Mg2Ti3O8 (space group P63mc) (uniaxially strained by -1.5% along [0001]) was studied in SevenNet-l3i5 (machine-learned potential), where its energy relative to the unstrained cell equals 1.092 meV/atom and its uniaxial stress, positive in tension equals -2.068 GPa.
NaAgO (space group I4/mmm) (uniaxially strained by -2% along [001]) was studied in PBE, where its energy relative to the unstrained cell equals 1.608 meV/atom and its uniaxial stress, positive in tension equals -1.352 GPa.